r²SCAN predicts that Mg5Al7O16 [P2/m] has a bulk modulus of 188 GPa.
r2SCAN+rVV10 gives NaAgNpSe3 [#63] a hole effective mass along [100] of 2.1 m_e, an effective mass of holes in the c direction of 2.6 m_e and a b-axis hole mass m_h,b of 16 m_e.
r2SCAN+rVV10 predicts that Tl5AtBr8 [I-4] has a number of electrons in occupied 6s states per Tl atom of 1.9, a mean energy of the filled thallium 6s states measured from the valence band edge of -3.60 eV, a number of electrons in occupied 6p states per Tl atom of 0.9, a number of electrons in occupied 6p states per At atom of 4.0, a number of electrons in occupied 4p states per Br atom of 5.3 and a mean energy of the filled bromine 4p states measured from the valence band edge of -1.93 eV.
r2SCAN+rVV10 predicts that C10H8Br2Fe [P21] has a pressure derivative of the band gap of 6.6 meV/GPa, a calculated volume deformation potential of the band gap a_V of -0.08 eV, a calculated a_V (lowest direct gap) of -0.28 eV and a bulk modulus of 11.5 GPa.
r²SCAN predicts that FrHgF3 [#221] has a mean atoms-in-molecules (AIM) basin volume for Fr of 36.2 Å3, a mean atoms-in-molecules (AIM) basin volume for Hg of 17.6 Å3 and a mean atoms-in-molecules (AIM) basin volume for F of 14.8 Å3.
r²SCAN gives ZrPtAl [#62] a 400–700 nm absorption cross section per volume of a sphere in water in the small-particle limit of 18 μm²/μm³ and a 700–1350 nm absorption cross section per volume of a sphere in water in the small-particle limit of 5.0 μm²/μm³.
r²SCAN gives Fe3ZnC [R-3m] a mean atoms-in-molecules (AIM) basin volume for Fe of 11.2 Å3, a mean atoms-in-molecules (AIM) basin volume for Zn of 13.9 Å3 and a mean atoms-in-molecules (AIM) basin volume for C of 9.2 Å3.
r²SCAN predicts that CaPa2MoO8 [#65] has a saturation magnetic polarisation J_s of 0.14 T.
r²SCAN predicts that Sr3Pd2Ag2Ge4 [Immm] has a Sr-4d N(E_F) per eV per Sr atom of 0.49, a Pd-4d N(E_F) per eV per Pd atom of 0.37, an Ag-4d N(E_F) per eV per Ag atom of 0.055, a Ge-4s N(E_F) per eV per Ge atom of 0.035 and a Ge-4p N(E_F) per eV per Ge atom of 0.57.
r²SCAN predicts that Ti6MnGa3 [P21/m] has a largest sphere-integrated spin magnetic moment of 0.95 Bohr magnetons.
r2SCAN+rVV10 predicts that La3As2S [Immm] has a real part of the dielectric constant at a wavelength of 633 nm of 8.8 and an imaginary dielectric function ε_2(633 nm) of 4.0.
r2SCAN+rVV10 gives K3Ca2PaS6 [#12] an atomic volume of 26.1 Å3/atom.
r2SCAN+rVV10 gives Ba5AuBi2O [#123] a reflectivity (450 nm) of 30 %, a reflectivity (550 nm) of 31 %, a reflectivity (633 nm) of 31 % and a reflectivity (650 nm) of 31 %.
r²SCAN predicts that Pu2TcH6 [#225] has an atomic volume of 10.8 Å3/atom.
r²SCAN gives Mn2AuN [P21/m] (remark: metallic, and in good metals electrons carry most of the heat) a Pugh ratio (K/G) of 2.68, a longitudinal speed of sound of 4.33 km s⁻¹, a transverse wave speed c_T of 2.16 km s⁻¹, a Debye velocity of 2.42 km s⁻¹, a Debye temperature of 307 K and a minimum lattice thermal conductivity of 0.87 W/m·K.
r2SCAN+rVV10 predicts that KGeVTe3 [#11] has a conduction-band density-of-states effective mass of 6.0 m_e, a conduction band effective density of states N_c at 300 K of 3.7e+20 cm⁻³, an E(next same-spin CB) − E(lowest CB) of 0.00 eV, an energy separation to the opposite-spin conduction band minimum of 0.85 eV, a m_h of 0.82 m_e and a density-of-states mass m_d* for holes of 1.4 m_e.
r2SCAN+rVV10 predicts that rubidium tetrachlorocuprate(II) [#123] has a m_h (∥ ab) of 7.8 m_e.
r²SCAN gives BaMg6Zn3 [#11] a mean atoms-in-molecules (AIM) basin volume for Ba of 29.8 Å3, a mean atoms-in-molecules (AIM) basin volume for Mg of 12.0 Å3 and a mean atoms-in-molecules (AIM) basin volume for Zn of 43.2 Å3.
r2SCAN+U+rVV10 gives RbAgCoBr5 [#15] an average partial charge on rubidium by Bader partitioning of 0.86 e, an average partial charge on silver by Bader partitioning of 0.67 e, an average partial charge on cobalt by Bader partitioning of 1.09 e and an average partial charge on bromine by Bader partitioning of -0.52 e.
r²SCAN gives Mg4(CN2)N2 [#62] a mass density of 2.74 g/cm³.
r²SCAN predicts that SrCuF5 [#15] has a mean atoms-in-molecules (AIM) basin volume for Sr of 16.8 Å3, a mean atoms-in-molecules (AIM) basin volume for Cu of 7.1 Å3 and a mean atoms-in-molecules (AIM) basin volume for F of 16.2 Å3.
r2SCAN+rVV10 gives C22H20B2F8N4 [#2] a conduction-band effective mass at 20° from [1−11] of 0.98 m_e, a conduction-band effective mass at 28° from [10−1] of 3.5 m_e and a conduction-band effective mass at 19° from [111] of 19 m_e.
r²SCAN gives BaGdO3 [#167] an ε″ (interband, 3 eV) of 0.38 and an ε″ (interband, 5 eV) of 0.01.
r²SCAN predicts that Y2Mg3Au2 [#12] has a bandwidth of hyperbolic dispersion of 0.00 eV and a ⟨ε_2^inter⟩ (800–2500 nm) of 42.
r²SCAN gives CaLaInSn [F-43m] an atomic volume of 29.7 Å3/atom.
r²SCAN gives Sr2Pd21As6 [Fm-3m] a number of electrons in occupied 4d states per Pd atom of 9.3, a band center ε_4d − E_F of occupied Pd states of -2.87 eV, a number of electrons in occupied 4s states per As atom of 1.5, a band center ε_4s − E_F of occupied As states of -12.73 eV, a number of electrons in occupied 4p states per As atom of 3.5 and a band center ε_4p − E_F of occupied As states of -5.13 eV.
r2SCAN+rVV10 gives Cs2SeCl4 [I4/mmm] a mean atoms-in-molecules (AIM) basin volume for Cs of 37.5 Å3, a mean atoms-in-molecules (AIM) basin volume for Se of 26.8 Å3 and a mean atoms-in-molecules (AIM) basin volume for Cl of 32.6 Å3.
r2SCAN+rVV10 predicts that SrSb2 [Pnma] has a lightness (L*) of 74, an a* of 2, a CIELAB yellow-blue coordinate b* of -7 and a chroma (C*_ab) of 7.
r²SCAN gives VMn4Ga [#12] a mean atoms-in-molecules (AIM) basin volume for V of 12.5 Å3, a mean atoms-in-molecules (AIM) basin volume for Mn of 14.1 Å3 and a mean atoms-in-molecules (AIM) basin volume for Ga of 17.0 Å3.
r²SCAN predicts that lanthanum orthoantimonate [#14] has a shortest Sb–O bond length of 1.94 angstrom and a shortest La–O bond length of 2.36 angstrom.
r²SCAN gives Ba3MgTe2O9 [#164] a mean atoms-in-molecules (AIM) basin volume for Ba of 22.1 Å3, a mean atoms-in-molecules (AIM) basin volume for Mg of 4.9 Å3, a mean atoms-in-molecules (AIM) basin volume for Te of 10.7 Å3 and a mean atoms-in-molecules (AIM) basin volume for O of 13.6 Å3.
r²SCAN gives Co2HfIn [#123] a number of electrons in occupied 5p states per In atom of 2.5 and a band center ε_5p − E_F of occupied In states of -3.42 eV.